Computed values

gaseous NbF5(py), name: pentafluoro(pyridine)niobium | binary-encounter-Bethe (BEB) theory on Hartree-Fock orbitals with an ωB97M-V threshold (remark: not checked against measurements) | total electron-impact ionization cross section at 12 eV 0.179 Å² | total electron-impact ionization cross section at 15 eV 0.849 Å² | total electron-impact ionization cross section at 20 eV 3.05 Å² | total electron-impact ionization cross section at 30 eV 8.74 Å² | total electron-impact ionization cross section at 50 eV 14.8 Å² | total electron-impact ionization cross section at 70 eV 17.1 Å²
gaseous Al(iBu)Cl2, name: dichloro(isobutyl)aluminium | binary-encounter-Bethe (BEB) theory on G0W0 levels//ωB97X-D3(BJ) (remark: not checked against measurements) | total electron-impact ionization cross section at 12 eV 0.212 Å² | total electron-impact ionization cross section at 15 eV 2.56 Å² | total electron-impact ionization cross section at 20 eV 7.69 Å² | total electron-impact ionization cross section at 30 eV 14.7 Å² | total electron-impact ionization cross section at 50 eV 20.2 Å² | total electron-impact ionization cross section at 70 eV 21.0 Å²
gaseous SiHMe3, name: trimethylsilane | binary-encounter-Bethe (BEB) theory on G0W0 levels//ωB97X-D3(BJ) (remark: not checked against measurements) | total electron-impact ionization cross section at 12 eV 0.265 Å² | total electron-impact ionization cross section at 15 eV 1.60 Å² | total electron-impact ionization cross section at 20 eV 4.98 Å² | total electron-impact ionization cross section at 30 eV 9.62 Å² | total electron-impact ionization cross section at 50 eV 13.0 Å² | total electron-impact ionization cross section at 70 eV 13.5 Å²
gaseous EtOH, name: ethanol | binary-encounter-Bethe (BEB) theory on G0W0 levels//ωB97X-D3(BJ) (remark: not checked against measurements) | total electron-impact ionization cross section at 12 eV 0.0812 Å² | total electron-impact ionization cross section at 15 eV 0.651 Å² | total electron-impact ionization cross section at 20 eV 2.27 Å² | total electron-impact ionization cross section at 30 eV 4.89 Å² | total electron-impact ionization cross section at 50 eV 7.23 Å² | total electron-impact ionization cross section at 70 eV 7.85 Å²